Calculated properties

RPBE predicts that interstitial F at the Σ3 (112)[1-10] symmetric tilt grain boundary in fluorite CoSi2 (0.96 solute atoms/nm²) (remark: not checked against measurements) has a most-stable-site segregation energy, bulk CoSi₂ same-site reference, negative when bound of -1.31 eV.